- ordered CuIn0.5Ga0.5S2 [I-42m]: TPSS (remark: doubtful: it includes the strain energy of another functional's geometry) heat of formation -0.48 eV atom⁻¹
- ordered Cs0.25Rb0.75BrF [Amm2]: DFT (r2SCAN) heat of formation -2.02 eV atom⁻¹
- La4Te2SeS [P2/m]: hybrid DFT (HSE06) heat of formation -2.05 eV atom⁻¹
- Cd2HgZn3Te6 [P31m]: DFT (LDA) heat of formation -0.22 eV atom⁻¹
- Dy2IrRu3Si4 [C222]: DFT (r2SCAN) (remark: doubtful: it includes the strain energy of another functional's geometry) heat of formation -1.02 eV atom⁻¹
- Ag5Cu3 [Pmm2]: mBEEF (remark: doubtful: it includes the strain energy of another functional's geometry) heat of formation 0.07 eV atom⁻¹
- RhNi3Al4 [P4/mmm]: r2SCAN+rVV10 heat of formation -0.78 eV atom⁻¹
- PbTiAlSnO6 [Pm]: MACE-MPA-0 (machine-learned potential) (remark: doubtful: it relaxed to a cell whose proportions differ from the given one's by over 8%) heat of formation -2.29 eV atom⁻¹